{"compound": "orthorhombic BaNi2Al", "space_group": "Pmmn", "method": "r²SCAN", "net spin moment [μB per atom]": 0.00}
{"compound": "Mn2InTiTe5", "space_group": "P4/mmm", "method": "r²SCAN+rVV10", "net spin moment [μB per atom]": 0.00}
{"compound": "TiTaBO6", "space_group": "P-421m", "method": "r²SCAN", "net spin moment [μB per atom]": 0.00}
{"compound": "tetragonal chromium(II) selenide (CrSe)", "space_group": "P42/mmc", "method": "r²SCAN", "net spin moment [μB per atom]": 2.00}
{"compound": "trigonal Pd2PtCuHg2", "space_group": "P3m1", "method": "r²SCAN", "net spin moment [μB per atom]": 0.00}
{"compound": "orthorhombic Sr2AlSbO5", "space_group": "Pna21", "method": "r²SCAN", "net spin moment [μB per atom]": 0.00}
{"compound": "Co10Be11Al5", "space_group": "P4/mmm", "method": "GGA-PBEsol", "net spin moment [μB per atom]": 0.00}
{"compound": "rhombohedral BiRuO5", "space_group": "R-3c", "method": "r²SCAN+rVV10", "remark": "the magnetic order is undecided", "net spin moment [μB per atom]": 0.13}
{"compound": "rhombohedral LaMnNi2", "space_group": "R-3m", "method": "r²SCAN", "net spin moment [μB per atom]": 0.97}
{"compound": "CaSeO3", "space_group": "P21/m", "method": "r²SCAN+U", "net spin moment [μB per atom]": 0.00}
{"compound": "hexagonal Zr5TiN2", "space_group": "P-6m2", "method": "r²SCAN", "remark": "the magnetic order is undecided", "net spin moment [μB per atom]": 0.05}
{"compound": "hexagonal cobalt(II) telluride (CoTe)", "space_group": "P63/mmc", "method": "r²SCAN", "net spin moment [μB per atom]": 0.00}